Calculated properties

## TaCoAl2(110) surface (#123), 6.0 Å film
PBEsol results
work function: 4.51 eV